First-principles data

amorphous In-Ga mixed oxide with a molar In-to-Ga ratio of 1:2, Ga atom (bonded to 5 O at 1.87 to 2.09 Å), defect-free, melt-quenched sample 5 by r2SCAN (remark: such values missed their lab check; a learned potential made the glass) => ⁷¹Ga quadrupolar coupling constant C_Q 14.8 MHz, electric field gradient asymmetry parameter 0.77
amorphous Ga-Zn mixed oxide with a molar Ga-to-Zn ratio of 5:1, Ga atom (bonded to 4 O; 3.44 Å from the defect) at interstitial H (charge -1; as a hydroxyl; nearest metals Ga at 2.4 Å, Ga at 2.5 Å, Ga at 2.6 Å, Ga at 3.1 Å and Ga at 3.2 Å) by r2SCAN (remark: such values missed their lab check; a learned potential made the glass; metals trap two of the electrons; includes a lasting rearrangement of the glass) => ⁷¹Ga quadrupolar coupling constant C_Q -10.5 MHz, electric field gradient asymmetry parameter 0.79
amorphous In-Ga oxide (In:Ga = 1:5), Ga atom (neighbours O at 1.89, 1.90, 1.94, 2.03, 2.14 and 2.35 Å; nearest metal Ga at 2.84 Å; 2.49 Å from the defect) at interstitial H (charge +1; as a hydroxyl; nearest metals Ga at 2.3 Å, Ga at 2.5 Å, Ga at 2.5 Å, Ga at 2.7 Å and Ga at 3.2 Å) by HSE06 on r²SCAN geometries (remark: such values missed their lab check; a learned potential made the glass) => ⁷¹Ga quadrupolar coupling constant C_Q -26.7 MHz, electric field gradient asymmetry parameter 0.42
amorphous Ga-Zn mixed oxide with a molar Ga-to-Zn ratio of 2:1, Ga atom (with a share of the trapped electrons; neighbours O at 1.86, 1.88 and 2.03 Å; nearest metal Ga at 2.72 Å; 1.51 Å from the defect) at an O vacancy (charge 0; the missing O was bonded to 2 Ga and 1 Zn; nearest metals Ga at 1.5 Å, Ga at 1.7 Å, Zn at 2.6 Å, Zn at 3.2 Å and Ga at 3.6 Å) by r2SCAN (remark: such values missed their lab check; a learned potential made the glass) => ⁷¹Ga quadrupolar coupling constant C_Q 19.7 MHz, electric field gradient asymmetry parameter 0.56